crystal & space group & method & volume per atom [Å³ per atom] \\
\hline
Li2Sr & Fd-3m & vdW-DF-cx & 31.9 \\